Simulation summary

water-induced Si–Si bond scission in the SiH2(SiH3)-SiH3 cluster model of silicon in aqueous solution, in neat water with 4 additional explicit waters, direct route without adduct formation by ωB97M-V/SMD//B3LYP-D4 (remark: this method missed its lab check) → gas-phase electronic contribution to ΔG‡ at 25 °C 135.0 kJ/mol, continuum solvation correction ΔΔG_solv to the free-energy barrier at 25 °C -50.3 kJ/mol, zero-point component ΔE_ZPE of the Gibbs activation energy at 25 °C -4.5 kJ/mol, thermal enthalpy term in the activation free energy at 25 °C -1.3 kJ/mol, entropy term (-TΔS) of the free energy barrier at 25 °C 49.0 kJ/mol